DFT results

optPBE-vdW gives a neutral Li interstitial in YUO4 (I41/amd) (24-atom cell) a net spin moment of the cell of 5 μB and a largest spin moment on one atom of 1.408 μB. DFT (r2SCAN) gives neutral Se on the Pb site (next to 6 Se) in orthorhombic ordered PbS0.5Se0.5 (Pmmm, orthorhombic) (supercell size: 24 atoms) (remark: doubtful) a net spin moment of the cell of 0.213 μB and a largest spin moment on one atom of 0.078 μB. DFT (PBEsol) gives As incorporated on the O sublattice (site 1 of 4) in orthorhombic CaGe2O5 (on 1 of 20 sublattice sites) a net spin moment of the cell of 1 μB and a largest spin moment on one atom of 0.275 μB. hybrid DFT (HSE06) predicts that Na incorporated on the Pb sublattice in massicot (lead(II) oxide) (on 1 of 16 sublattice sites) (remark: doubtful) has a net spin moment of the cell of 1 μB. r2SCAN+rVV10 predicts that Zn incorporated on the Li sublattice in rhombohedral LiMgH3 (R-3, rhombohedral) (on 1 of 8 sublattice sites) (remark: doubtful: the moment doesn't fit the electron count, so bands are partly filled on this k-mesh) has a net spin moment of the cell of 0.852 μB and a largest spin moment on one atom of 0.226 μB. DFT (r2SCAN) predicts that P substituting for O (5-fold site) in Mg6ZrO8 (Fm-3m) (1 in 32) has a net spin moment of the cell of 1 μB and a largest spin moment on one atom of 0.512 μB. DFT (r2SCAN) gives Li incorporated on the vanadium sublattice (site 1 of 3) in monoclinic pentavanadium octasulfide (C2/m, monoclinic) (on 1 of 10 sublattice sites) a net spin moment of the cell of 14 μB and a largest spin moment on one atom of 1.948 μB. DFT (r2SCAN) gives C incorporated on the N sublattice (site 4 of 6) in monoclinic AlB2N3 (Pm, monoclinic) (on 1 of 36 sublattice sites) a net spin moment of the cell of 1 μB and a largest spin moment on one atom of 0.382 μB. DFT (PBEsol) predicts that Bi substituting for Zn in Ca2ZnSi2O7 (P-421m) (1 in 4) has a net spin moment of the cell of 1 μB. DFT (PBEsol) gives a neutral Mg vacancy in K2MgSnTe4 (I-42m) (32-atom cell) (remark: doubtful) a net spin moment of the cell of 0.155 μB and a largest spin moment on one atom of 0.013 μB. DFT (r2SCAN) predicts that Bi incorporated on the Hf sublattice in cubic RaSrHfSnO6 (F-43m, cubic) (on 1 of 4 sublattice sites) has a net spin moment of the cell of 0.993 μB and a largest spin moment on one atom of 0.208 μB. SOGGA gives a neutral Zn vacancy in CsZnAs (P-6m2) (36-atom cell) (remark: doubtful: the moment doesn't fit the electron count, so bands are partly filled on this k-mesh) a net spin moment of the cell of 0.505 μB and a largest spin moment on one atom of 0.046 μB. r2SCAN+D3(BJ)-ATM predicts that Ti substituting for Sc in YScO3 (Pnma) (1 in 8) has a net spin moment of the cell of 1 μB and a largest spin moment on one atom of 0.698 μB. r2SCAN+rVV10 gives Bi incorporated on the Te sublattice in tetragonal Sr2OTe (P4/nmm, tetragonal) (on 1 of 8 sublattice sites) a net spin moment of the cell of 1 μB. hybrid DFT (HSE06) predicts that Fe incorporated on the Cu sublattice in cubic LaCu3O4 (Pm-3n, cubic) (on 1 of 12 sublattice sites) has a net spin moment of the cell of 0.906 μB and a largest spin moment on one atom of 3.282 μB. r2SCAN+D3(BJ) gives a neutral Zr vacancy in CuZrBr6 (C2) (32-atom cell) a net spin moment of the cell of 2 μB and a largest spin moment on one atom of 0.479 μB. PBEsol+SOC predicts that C incorporated on the N sublattice in rhombohedral barium nitride hydride (R3m, rhombohedral) (on 1 of 7 sublattice sites) has a net spin moment of the cell of 0.990 μB, a largest spin moment on one atom of 0.315 μB and a largest orbital moment on one atom, in size of 0.001 μB. DFT (PBEsol) gives neutral Se on the Ga site in tetragonal gallium(III) selenide (I41md, tetragonal) (supercell size: 40 atoms) a net spin moment of the cell of 1 μB and a largest spin moment on one atom of 0.297 μB. DFT (PBEsol) predicts that a neutral N interstitial in BaCeN2 (P63/mmc) (32-atom cell) has a net spin moment of the cell of 1 μB and a largest spin moment on one atom of 0.090 μB. vdW-DF gives Cu incorporated on the Hg sublattice (next to 2 Se and 2 Te) in triclinic Cd3Hg2Se4Te (P1, triclinic) (on 1 of 6 sublattice sites) (remark: doubtful) a net spin moment of the cell of 0.236 μB and a largest spin moment on one atom of 0.059 μB. optB88-vdW gives Ru incorporated on the vanadium sublattice in monoclinic lanthanum vanadate (P21/c, monoclinic) (on 1 of 4 sublattice sites) a net spin moment of the cell of 1 μB and a largest spin moment on one atom of 0.580 μB. hybrid DFT (HSE06) gives Se incorporated on the I sublattice (2-fold site) in tetragonal Cs2CaI4 (I4/mmm, tetragonal) (on 1 of 20 sublattice sites) a net spin moment of the cell of 1 μB and a largest spin moment on one atom of 0.515 μB. DFT (r2SCAN) gives a neutral vacant Ga site (next to 4 As) in orthorhombic ordered GaAs0.75Sb0.25 (Pmm2, orthorhombic) (supercell size: 32 atoms) (remark: doubtful: the moment doesn't fit the electron count, so bands are partly filled on this k-mesh) a net spin moment of the cell of 1.738 μB and a largest spin moment on one atom of 0.245 μB. DFT (r2SCAN) predicts that a neutral vacant Mg site (site 1 of 2) in rhombohedral Mg2HfSnO6 (R3, rhombohedral) (supercell size: 40 atoms) has a net spin moment of the cell of 2 μB and a largest spin moment on one atom of 0.293 μB. mBEEF gives a neutral vacant Y site (site 3 of 3) in rhombohedral Y6ScGaN8 (R-3m, rhombohedral) (supercell size: 48 atoms) (remark: doubtful: the moment doesn't fit the electron count, so bands are partly filled on this k-mesh) a net spin moment of the cell of 2.204 μB and a largest spin moment on one atom of 0.322 μB. DFT (PBEsol) gives a neutral vacant F site (2-fold site) in monoclinic FeBi2F8 (C2/m, monoclinic) (supercell size: 33 atoms) (remark: doubtful: the moment doesn't fit the electron count, so bands are partly filled on this k-mesh) a net spin moment of the cell of 11.63 μB and a largest spin moment on one atom of 3.529 μB. DFT (PBEsol) gives Fe incorporated on the Si sublattice in hafnon (hafnium silicate) (on 1 of 8 sublattice sites) a net spin moment of the cell of 4 μB and a largest spin moment on one atom of 2.804 μB. DFT (r2SCAN) predicts that Si incorporated on the P sublattice (8-fold site) in monoclinic Sr3Cd2P4 (C2/m, monoclinic) (on 1 of 16 sublattice sites) (remark: doubtful: the moment doesn't fit the electron count, so bands are partly filled on this k-mesh) has a net spin moment of the cell of 0.556 μB and a largest spin moment on one atom of 0.107 μB. sX-LDA gives Ge substituting for P in GaAlPAs (P3m1) (1 in 9) (remark: doubtful) a net spin moment of the cell of 1 μB. r2SCAN+D3(BJ) predicts that Al incorporated on the Cd sublattice in monoclinic Rb2CdSbH (P21/m, monoclinic) (on 1 of 6 sublattice sites) has a net spin moment of the cell of 1 μB and a largest spin moment on one atom of 0.048 μB. WC predicts that Fe incorporated on the Cd sublattice in zinc-blende cadmium telluride (on 1 of 16 sublattice sites) has a net spin moment of the cell of 4.074 μB and a largest spin moment on one atom of 3.116 μB. r2SCAN+D4 predicts that a neutral vacant Cl site in rhombohedral rubidium calcium chloride (R3c, rhombohedral) (supercell size: 30 atoms) has a net spin moment of the cell of 1 μB and a largest spin moment on one atom of 0.063 μB.